Computed values

cubic Ca2Sn, uniaxially strained by -1% along [001] by PET-OMat-S+D3(BJ) (machine-learned potential) -> strain energy per atom 0.645 meV atom⁻¹, axial stress under uniaxial loading (tensile positive) -0.601 GPa
Au2Cu2SnSb (space group I4mm), (001) biaxial strain, ε = +1% by HSE06 (remark: doubtful) -> strain energy per atom 1.288 meV atom⁻¹